Simulation summary

AgGeF5 (space group C2/c) by r2SCAN => computed band gap 2.57 eV
Ti3GaN (space group Cmcm) by r2SCAN => mean atomic volume 13.5 A^3/atom